Computed values

Crystal & Space group & System & Method & Remark & Result \\
\hline
BiTaO4 & Pnna & O vacancy, site 8e at 0.14 0.7 0.01 & r2SCAN with HSE06 band edges & further charges may be stable & transition level ε(2+/2-) measured from the VBM 3.52 eV; transition level ε(2+/2-) measured down from the CBM 0.94 eV \\
triclinic Tl$_2$SiS$_3$ & No. 2 & Si$_{S}$ defect, site 2i at 0.48 0.75 1.0 & DFT-HSE06 & - & transition level ε(2+/0) measured from the VBM 0.81 eV; transition level ε(2+/0) measured down from the CBM 1.83 eV; transition level ε(0/-) measured from the VBM 1.60 eV; transition level ε(0/-) measured down from the CBM 1.04 eV; transition level ε(-/2-) measured from the VBM 1.82 eV; transition level ε(-/2-) measured down from the CBM 0.82 eV \\
β-trilithium phosphate & No. 31 & Mg$_{Li}$ defect, site 2a at 0 0.16 0 & DFT-HSE06 & - & transition level ε(+/0) measured from the VBM 7.04 eV; transition level ε(+/0) measured down from the CBM 0.97 eV; transition level ε(0/-) measured from the VBM 7.93 eV; transition level ε(0/-) measured down from the CBM 0.08 eV \\
stibioclaudetite (SbAsO$_3$) & - & As$_{i}$ defect & DD-RSH-CAM & further charges may be stable & transition level ε(3+/0) measured from the VBM 2.29 eV; transition level ε(3+/0) measured down from the CBM 3.09 eV; transition level ε(0/-) measured from the VBM 3.94 eV; transition level ε(0/-) measured down from the CBM 1.44 eV \\
inverse spinel zinc orthostannate & No. 74 & V$_{O}$ defect, site 8h at 0 0.02 0.23 & DFT-HSE06 & further charges may be stable & transition level ε(2+/+) measured from the VBM 2.00 eV; transition level ε(2+/+) measured down from the CBM 0.82 eV; transition level ε(+/0) measured from the VBM 2.04 eV; transition level ε(+/0) measured down from the CBM 0.77 eV \\
low quartz (silicon dioxide) & - & Hf$_{Si}$-V$_{Si}$ associate & DFT-HSE06 & a lower state of Hf_Si–v_Si(+1) may be missing; Hf_Si–v_Si can rearrange into a lower defect & transition level ε(+/0) measured from the VBM 1.00 eV; transition level ε(+/0) measured down from the CBM 6.79 eV \\
monoclinic K$_3$Nd(PO$_4$)$_2$ & No. 11 & V$_{O}$ defect, site 2e at 0.94 0.25 0.9 & r2SCAN with HSE06 band edges & further charges may be stable; The perfect crystal gains by a distortion that a defect or a carrier set off in another calculation, so it is probably unstable at 0 K, and these numbers are for the undistorted form; 4f levels left out & transition level ε(2+/+) measured from the VBM 1.85 eV; transition level ε(2+/+) measured down from the CBM 4.86 eV; transition level ε(+/0) measured from the VBM 2.72 eV; transition level ε(+/0) measured down from the CBM 3.99 eV \\
delafossite AgAlO2 & R-3m & Sr on Ag's site & DFT-HSE06 & - & transition level ε(+/0) measured from the VBM 2.73 eV; transition level ε(+/0) measured down from the CBM 0.07 eV \\
trigonal CaAs$_2$O$_6$ & No. 162 & vanadium incorporated on the Ca sublattice & DFT-HSE06 & further charges may be stable & transition level ε(3+/2+) measured from the VBM 1.16 eV; transition level ε(3+/2+) measured down from the CBM 4.55 eV; transition level ε(2+/+) measured from the VBM 1.73 eV; transition level ε(2+/+) measured down from the CBM 3.98 eV; transition level ε(+/0) measured from the VBM 2.91 eV; transition level ε(+/0) measured down from the CBM 2.80 eV \\
monoclinic Ge$_7$Si$_9$ & No. 6 & In$_{Ge}$ defect, site 1a at 0.63 0 0.63 & r2SCAN with HSE06 band edges & - & transition level ε(0/-) measured from the VBM 0.02 eV; transition level ε(0/-) measured down from the CBM 0.97 eV \\
monoclinic MgZn$_2$Te$_3$ & No. 9 & Al$_{Mg}$ defect & r2SCAN+rVV10 with HSE06 band edges & - & transition level ε(+/-) measured from the VBM 2.34 eV; transition level ε(+/-) measured down from the CBM 0.24 eV \\
pyrophyllite dehydroxylate (Al$_2$Si$_4$O$_{11}$) & - & Ti$_{Al}$ defect & DFT-HSE06 & - & transition level ε(+/0) measured from the VBM 2.87 eV; transition level ε(+/0) measured down from the CBM 3.24 eV \\
monoclinic CaGe$_4$O$_9$ & No. 5 & O$_{i}$ defect & r2SCAN with HSE06 band edges & - & transition level ε(2+/+) measured from the VBM 0.35 eV; transition level ε(2+/+) measured down from the CBM 4.82 eV; transition level ε(+/0) measured from the VBM 2.11 eV; transition level ε(+/0) measured down from the CBM 3.05 eV; transition level ε(0/2-) measured from the VBM 2.56 eV; transition level ε(0/2-) measured down from the CBM 2.61 eV \\
monoclinic YSc$_3$Se$_6$ & No. 11 & Mn$_{Sc}$ defect, site 2e at 0.71 0.25 0.98 & r2SCAN with HSE06 band edges & - & transition level ε(+/0) measured from the VBM 0.19 eV; transition level ε(+/0) measured down from the CBM 0.98 eV \\
Ruddlesden-Popper Ca$_3$Ti$_2$O$_7$ & - & N$_{O}$ defect, site 8b at 0.08 0.04 0.24 & r2SCAN with HSE06 band edges & further charges may be stable & transition level ε(3+/-) measured from the VBM 1.88 eV; transition level ε(3+/-) measured down from the CBM 2.18 eV \\
tetragonal Zn$_2$GaPN$_4$ & No. 82 & Li$_{Zn}$ defect, site 2c at 0 0.5 0.25 & DD-RSH-CAM & further charges may be stable & transition level ε(0/-) measured from the VBM 0.90 eV; transition level ε(0/-) measured down from the CBM 3.56 eV \\